DFT results

interstitial Na in amorphous Ta39Al14N47 (initial guess: largest voids, structure relaxed, mean across sites) was studied in RPBE on r2SCAN geometries (remark: not checked against measurements; a learned potential made the glass), where its formation energy in the Na-rich limit (bulk Na reference) equals 1.25 eV. Within PBEsol on r2SCAN geometries, a Sn substitutional on Zr in ZrC (space group Fm-3m) (element-rich limits at μi = μi(pure element) or where a vacancy formation energy reaches zero, other compounds neglected) (remark: not checked against measurements) is found to have a defect formation energy of dissolved Sn, Zr-rich chemical potentials, bulk Sn reference of 4.90 eV and a defect formation energy of dissolved Sn, C-rich chemical potentials, bulk Sn reference of 3.94 eV. K on Al's site in RuAl (space group Pm-3m) was studied in DFT (r2SCAN) (remark: not checked against measurements), where its heat of solution of potassium (references: bulk K and bulk Al) equals 8.26 eV. A Zn substitutional on Mo in MoP (space group P-6m2) (element-rich limits at μi = μi(pure element) or where a vacancy formation energy reaches zero, other compounds neglected) was studied in RPBE on r2SCAN geometries (remark: not checked against measurements), where its defect formation energy of dissolved Zn, Mo-rich chemical potentials, bulk Zn reference equals 2.73 eV and its defect formation energy of dissolved Zn, P-rich chemical potentials, bulk Zn reference equals 1.48 eV. A Mo substitutional on Al in Ru2Al3 (space group I4/mmm) (most stable of the symmetry-inequivalent sites) was studied in RPBE on r2SCAN geometries (remark: not checked against measurements), where its heat of solution of molybdenum (references: bulk Mo and bulk Al) equals 1.18 eV. Within DFT (r2SCAN), interstitial Ga in amorphous Zn2SiO4 (q = +1 e, Fermi level in mid-gap, arithmetic mean over the global-minimum sites of the cells) (remark: not checked against measurements; a learned potential made the glass) is found to have a formation energy in the Ga-rich limit (bulk Ga reference) of -0.80 eV and an E_sol vs. isolated Ga atom of -3.64 eV. interstitial Mo in amorphous La2Si2O7 (total cell charge 0, mean over cells of the lowest-energy site) was studied in r2SCAN+rVV10 on r2SCAN geometries (remark: not checked against measurements; a learned potential made the glass), where its formation energy in the Mo-rich limit (bulk Mo reference) equals 3.74 eV and its E_sol vs. isolated Mo atom equals -2.25 eV. A Cr interstitial defect in NbC (space group Fm-3m) was studied in RPBE on r2SCAN geometries (remark: not checked against measurements; the ideal crystal is unstable in this method), where its Cr defect formation energy (reference: elemental bulk Cr) equals 5.68 eV.